DFT results

Crystal & System & Functional & c-axis longitudinal acoustic velocity with piezoelectric stiffening [km s⁻¹] \\
\hline
germanium-doped wurtzite AlN (12.5% of the cation sites) with 4.17% compensating cation vacancies & stress-free, one quasi-random Al40Ge6N48 cell & DFT (PBEsol) & 9.89 \\